First-principles data

Within r²SCAN, an O vacancy near the interface of orthorhombic Hf0.5Zr0.5O2(100) on amorphous SiO2 (1.8 Å into the orthorhombic Hf0.5Zr0.5O2 from interface 1, at a site bonded to 2 Hf + 1 Zr) (remark: one site in one model; the same calculation in HSE06 missed its lab check) is found to have a Fermi energy, from the orthorhombic Hf0.5Zr0.5O2 VBM, at which charge states 0 and -2 are equally stable of 4.33 eV.